formula & space group & system & functional & remark & result \\
\hline
In$_{2}$NTi$_{2}$ & R$\bar{3}$m, rhombohedral & - & r2SCAN & - & lattice parameter a 3.131 angstrom; unit-cell parameter c 29.06 angstrom; mass per unit volume 6.852 g cm⁻³; average nearest-neighbor distance ⟨d$_{NN}$⟩ 2.395 angstrom; minimum interatomic distance 2.106 angstrom \\
IRhSe & P2$_{1}$/m, monoclinic & - & r2SCAN+D3(BJ) & doubtful & m$_{e}$* 0.37 m0 \\
C$_{2}$CrMo$_{3}$N$_{2}$(11$\bar{2}$0) & P3m1, trigonal & 7.0 Å thin film & r2SCAN+rVV10 & doubtful & workfunction 4.19 eV \\
RbLuO2 & P63/mmc & neutral Li interstitial, 32-atom cell, from the pure elements & HSE06 & doubtful: it includes the strain energy of another functional's geometry & formation energy E$_{f}$ 2.81 eV \\